r²SCAN+rVV10//rev-vdW-DF2 predicts that decomposition of adsorbed CH₃OH to adsorbed CH₃ and adsorbed OH on Ir(211) with 12.8 preadsorbed F atoms per nm² (1.09 nm² surface supercell) (remark: not checked against measurements; the layer rearranges into a higher form than its reference, and a lower one may exist) has a reaction energy (each species adsorbed separately) of 0.17 eV.